formula  case  theory  result
Sc2BiSbTe6  2D sheet  DFT-r2SCAN  calculated widest gap near the Fermi level 1.317 eV; calculated gap between filled and empty levels 1.317 eV
L12 NbIr3  cobalt substitutional on iridium, 8.33% Co substitution  r²SCAN+SOC  density of states within about 0.4 eV of the Fermi level 0.421 states/eV per atom